Simulation summary

At the DFT (LDA) level, monoclinic (P21/c) ZrO2 with Y on 12.5% of the cation sites and compensating vacancies on 3.12% of the O sites, with the dopants clustered on neighbouring sites (stress-free, Zr28Y4O62 cell) shows a shortest pseudocubic lattice parameter of 5.142 angstrom, a median of the three pseudocubic lattice parameters of 5.184 angstrom and a longest pseudocubic lattice parameter of 5.284 angstrom.
At the DFT-r2SCAN level, antipolar o-Hf₀.₅Zr₀.₅O₂ (Pbca) with Sn substituted at 18.8% of the cation sites (stress-free, one quasi-random Hf13Zr13Sn6O64 cell) (remark: not checked against measurements) shows a shortest pseudocubic lattice parameter of 5.022 angstrom, a median of the three pseudocubic lattice parameters of 5.077 angstrom and a longest pseudocubic lattice parameter of 5.238 angstrom.
According to DFT-r2SCAN, ZrO₂ in the tetragonal P42/nmc structure with La replacing 6.25% of the cations and H replacing 3.12% of the anions (stress-free, one quasi-random Zr30La2O62H2 cell) (remark: not checked against measurements) has a shortest pseudocubic lattice parameter of 5.124 angstrom, a median of the three pseudocubic lattice parameters of 5.136 angstrom and a longest pseudocubic lattice parameter of 5.251 angstrom.
According to DFT-r2SCAN, monoclinic (P21/c) HfO2 with Co on 9.38% of the cation sites and compensating vacancies on 4.69% of the O sites (stress-free, one quasi-random Hf29Co3O61 cell) (remark: not checked against measurements) has a shortest pseudocubic lattice parameter of 5.123 angstrom, a median of the three pseudocubic lattice parameters of 5.133 angstrom and a longest pseudocubic lattice parameter of 5.291 angstrom.
At the DFT-PBEsol level, P21/c HfO₂ doped with 75% Zr on cation sites, the dopants filling adjacent cation planes in turn perpendicular to the b axis of the polar phase (stress-free, Zr24Hf8O64 cell) shows a shortest pseudocubic lattice parameter of 5.120 angstrom, a median of the three pseudocubic lattice parameters of 5.202 angstrom and a longest pseudocubic lattice parameter of 5.289 angstrom.
According to r²SCAN+rVV10, tetragonal (P42/nmc) Hf0.5Zr0.5O2 with Si on 6.25% of the cation sites (clamped to the polar phase's (111) plane at +3% biaxial strain, in its own lowest orientation, one quasi-random Hf15Zr15Si2O64 cell) (remark: not checked against measurements; the tetragonal cell is distorted, and is tetragonal only on average) has a shortest pseudocubic lattice parameter of 5.068 angstrom, a median of the three pseudocubic lattice parameters of 5.157 angstrom and a longest pseudocubic lattice parameter of 5.236 angstrom.
According to DFT-r2SCAN, antipolar orthorhombic Pbca ZrO₂ with an aluminum cation fraction of 6.25% and a compensating oxygen-vacancy concentration of 1.56% of O sites (clamped to the polar phase's (111) plane at -1% biaxial strain, in its own lowest orientation, one quasi-random Zr30Al2O63 cell) (remark: not checked against measurements) has a shortest pseudocubic lattice parameter of 5.042 angstrom, a median of the three pseudocubic lattice parameters of 5.080 angstrom and a longest pseudocubic lattice parameter of 5.223 angstrom.
According to DFT-PBEsol, antipolar orthorhombic Pbca ZrO₂ with a scandium cation fraction of 6.25% and a compensating oxygen-vacancy concentration of 1.56% of O sites (clamped to the polar phase's (111) plane at -2% biaxial strain, in its own lowest orientation, one quasi-random Zr30Sc2O63 cell) (remark: not checked against measurements) has a shortest pseudocubic lattice parameter of 4.997 angstrom, a median of the three pseudocubic lattice parameters of 5.047 angstrom and a longest pseudocubic lattice parameter of 5.199 angstrom.
According to DFT (LDA), P21/c-Hf₀.₅Zr₀.₅O₂ (clamped to the polar phase's (011) plane at -2% biaxial strain, in its own lowest orientation, one quasi-random Hf16Zr16O64 cell) (remark: not checked against measurements) has a shortest pseudocubic lattice parameter of 5.094 angstrom, a median of the three pseudocubic lattice parameters of 5.095 angstrom and a longest pseudocubic lattice parameter of 5.334 angstrom.
According to DFT (LDA), substoichiometric antipolar Pbca Hf₀.₅Zr₀.₅O₂ missing 3.12% of its oxygen atoms, with the vacancies uncompensated (stress-free, one quasi-random Hf16Zr16O62 cell) (remark: not checked against measurements) has a shortest pseudocubic lattice parameter of 4.969 angstrom, a median of the three pseudocubic lattice parameters of 4.994 angstrom and a longest pseudocubic lattice parameter of 5.194 angstrom.
At the DFT-PBEsol level, antipolar orthorhombic Pbca HfO₂ with a manganese cation fraction of 3.12% and a compensating oxygen-vacancy concentration of 1.56% of O sites (stress-free, one quasi-random Hf31MnO63 cell) (remark: not checked against measurements) shows a shortest pseudocubic lattice parameter of 4.989 angstrom, a median of the three pseudocubic lattice parameters of 5.058 angstrom and a longest pseudocubic lattice parameter of 5.215 angstrom.
According to DFT-HSE06, Hf₀.₅Zr₀.₅O₂:Gd,Ce (P21/c monoclinic), Gd on 12.5% and Ce on 6.25% of cation sites, compensating vacancies on 3.12% of O sites (stress-free, one quasi-random Hf13Zr13Gd4Ce2O62 cell) (remark: not checked against measurements) has a shortest pseudocubic lattice parameter of 5.215 angstrom, a median of the three pseudocubic lattice parameters of 5.236 angstrom and a longest pseudocubic lattice parameter of 5.371 angstrom.
At the DFT (LDA) level, polar orthorhombic (Pca21) HfO₂ with Sr on 3.12% of the cation sites and compensating vacancies on 1.56% of the O sites (clamped to the polar phase's (001) plane at +3% biaxial strain, in its own lowest orientation, one quasi-random Hf31SrO63 cell) (remark: not checked against measurements) shows a shortest pseudocubic lattice parameter of 4.887 angstrom, a median of the three pseudocubic lattice parameters of 5.132 angstrom and a longest pseudocubic lattice parameter of 5.349 angstrom.
At the r²SCAN+rVV10 level, orthorhombic HfO₂ (Pbcn, nonpolar) with cation substitution levels of 6.25% Al and 3.12% Si and a compensating O-site vacancy fraction of 1.56% (stress-free, one quasi-random Hf29Al2SiO63 cell) (remark: not checked against measurements) shows a shortest pseudocubic lattice parameter of 4.892 angstrom, a median of the three pseudocubic lattice parameters of 5.126 angstrom and a longest pseudocubic lattice parameter of 5.572 angstrom.
At the r²SCAN+rVV10 level, tetragonal (P42/nmc) HfO₂ co-doped with Y on 3.12% and Gd on 3.12% of the cation sites, with compensating vacancies on 1.56% of the O sites (stress-free, one quasi-random Hf30YGdO63 cell) (remark: not checked against measurements) shows a shortest pseudocubic lattice parameter of 5.068 angstrom, a median of the three pseudocubic lattice parameters of 5.076 angstrom and a longest pseudocubic lattice parameter of 5.156 angstrom.
At the DFT-r2SCAN level, yttrium-doped Hf₀.₅Zr₀.₅O₂, monoclinic P21/c polymorph, 18.8% cation-site substitution, 4.69% of O sites vacant as compensation (stress-free, one quasi-random Hf13Zr13Y6O61 cell) shows a shortest pseudocubic lattice parameter of 5.204 angstrom, a median of the three pseudocubic lattice parameters of 5.226 angstrom and a longest pseudocubic lattice parameter of 5.350 angstrom.
At the r²SCAN+rVV10 level, Hf₀.₅Zr₀.₅O₂ in the tetragonal P42/nmc phase with 9.38% cerium substitution on the cation sublattice (stress-free, one quasi-random Zr15Hf14Ce3O64 cell) shows a shortest pseudocubic lattice parameter of 5.098 angstrom, a median of the three pseudocubic lattice parameters of 5.106 angstrom and a longest pseudocubic lattice parameter of 5.207 angstrom.
According to DFT-HSE06, Ba-doped tetragonal (P42/nmc) ZrO₂ with Ba on 3.12% of cation sites and compensating vacancies on 1.56% of O sites (stress-free, one quasi-random Zr31BaO63 cell) (remark: not checked against measurements; the tetragonal cell is distorted, and is tetragonal only on average) has a shortest pseudocubic lattice parameter of 5.113 angstrom, a median of the three pseudocubic lattice parameters of 5.114 angstrom and a longest pseudocubic lattice parameter of 5.224 angstrom.
According to DFT-r2SCAN, antipolar orthorhombic (Pbca) HfO2 with Yb on 6.25% of the cation sites and compensating vacancies on 1.56% of the O sites (stress-free, one quasi-random Hf30Yb2O63 cell) (remark: not checked against measurements) has a shortest pseudocubic lattice parameter of 5.019 angstrom, a median of the three pseudocubic lattice parameters of 5.088 angstrom and a longest pseudocubic lattice parameter of 5.240 angstrom.
At the DFT-r2SCAN level, antipolar Pbca Hf₀.₅Zr₀.₅O₂ co-doped with 6.25% La and 6.25% Y on the cation sublattice and charge-compensated by 3.12% vacancies on the O sublattice (stress-free, one quasi-random Hf14Zr14La2Y2O62 cell) (remark: not checked against measurements) shows a shortest pseudocubic lattice parameter of 5.082 angstrom, a median of the three pseudocubic lattice parameters of 5.161 angstrom and a longest pseudocubic lattice parameter of 5.283 angstrom.
According to r²SCAN+rVV10, polar orthorhombic (Pca21) ZrO2 with Ca on 3.12% of the cation sites and compensating vacancies on 1.56% of the O sites (clamped to the polar phase's (001) plane at +2% biaxial strain, in its own lowest orientation, one quasi-random Zr31CaO63 cell) (remark: not checked against measurements) has a shortest pseudocubic lattice parameter of 5.007 angstrom, a median of the three pseudocubic lattice parameters of 5.166 angstrom and a longest pseudocubic lattice parameter of 5.378 angstrom.
According to DFT-PBEsol, antipolar orthorhombic (Pbca) HfO2 with Sr on 6.25% of the cation sites and compensating vacancies on 3.12% of the O sites, with the dopants filling adjacent cation planes in turn, normal to the polar phase's b axis (stress-free, Hf30Sr2O62 cell) (remark: not checked against measurements) has a shortest pseudocubic lattice parameter of 5.004 angstrom, a median of the three pseudocubic lattice parameters of 5.103 angstrom and a longest pseudocubic lattice parameter of 5.252 angstrom.
According to DFT-r2SCAN, monoclinic (P21/c) HfO2 with La on 18.8% of the cation sites and compensating vacancies on 4.69% of the O sites (stress-free, one quasi-random Hf26La6O61 cell) (remark: not checked against measurements) has a shortest pseudocubic lattice parameter of 5.228 angstrom, a median of the three pseudocubic lattice parameters of 5.275 angstrom and a longest pseudocubic lattice parameter of 5.368 angstrom.
According to r²SCAN+rVV10, tetragonal (P42/nmc) Hf0.5Zr0.5O2 with Al on 6.25% of the cation sites and compensating vacancies on 1.56% of the O sites (clamped to the polar phase's (001) plane at -2% biaxial strain, in its own lowest orientation, one quasi-random Hf15Zr15Al2O63 cell) (remark: not checked against measurements) has a shortest pseudocubic lattice parameter of 4.919 angstrom, a median of the three pseudocubic lattice parameters of 5.096 angstrom and a longest pseudocubic lattice parameter of 5.135 angstrom.